Computed values

Formula & Symmetry & Method & Result \\
\hline
CuK$_4$Cl$_5$ & C2/m, no. 12 & r²SCANh & computed electronic band gap 4.41 eV \\
AlCdLiF$_6$ & P6$_3$22, no. 182 & r²SCAN+rVV10 & bulk modulus 89 GPa \\
In8CAs7HS31 & P1 & r²SCAN+rVV10 & ΔE$_f$ -0.27 eV per atom \\
ZrScGdSrS$_6$ & Pmc2$_1$, no. 26 & r²SCAN & ΔE$_f$ -2.13 eV per atom \\